First-principles data

r2SCAN+D3(BJ) run on hexagonal CdS finished: computed widest gap near the Fermi level = 1.696 eV, computed gap between filled and empty levels = 1.696 eV; vs lab value: band gap 2.4 eV (bulk)
LDA run on NiPtTi2Si2 (100) (Pmn21, no. 31), 7.4 Å slab finished: work function = 4.8 eV
MACE-MPA-0+D3(BJ) (machine-learned potential) run on CdZn5Mg2O8 (Pm, no. 6) finished: bulk modulus = 125 GPa
PBE+D3(BJ) run on MnS2 (P-1, no. 2), freestanding sheet, 1 monolayer finished: ionization energy = 5.8 eV
SevenNet-l3i5 (machine-learned potential) run on Ti2ZrHfS8 (P2, no. 3) finished: shear modulus (Hill average) = 34.01 GPa, Young's modulus (Hill average) = 88.72 GPa, highest zone-centre vibration of the computed cell = 375.3 cm⁻¹, energy of mixing from ZrTiS4 and HfTiS4 in the P21212 structure = 0.118 meV/atom
r2SCAN run on cubic Laves phase V2Zr, substitutional Nb on the Zr site (Nb_Zr), 1 of 8 replaced finished: substitution energy = -0.3 eV
TPSS run on Cd3Se2Te (P3m1, no. 156) (remark: doubtful: it includes the strain energy of another functional's geometry) finished: formation energy = -0.5 eV per atom
PBEsol run on CrTiC2 (11-20) (R-3m, no. 166), 4.4 Å slab (remark: doubtful) finished: density of states within about 0.2 eV of the Fermi level = 0.593 states/eV per atom
PBE+D3 run on SnSiO4 (C2221, no. 20) (remark: doubtful: it includes the strain energy of another functional's geometry) finished: formation energy = -1.9 eV per atom
PBE run on MoHfN2 (P-6m2, no. 187) finished: density of states within about 0.2 eV of the Fermi level = 0.612 states/eV per atom, mean Fermi velocity = 2.862 10⁵ m/s
PBEsol run on TaSiC2 (10-10) (P63mc, no. 186), 11.1 Å slab finished: work function = 4.9 eV
PBE run on Zr2N2ClBr, substitutional Bi on the Zr site (Bi_Zr) (site 1 of 2) in a sheet, 1 of 8 replaced finished: lattice constant a = 3.679 Å, height between the outermost atoms = 6.511 Å, mean distance from the doped site to its 4 nearest neighbours = 2.323 Å, change in area per atom = 1.746 %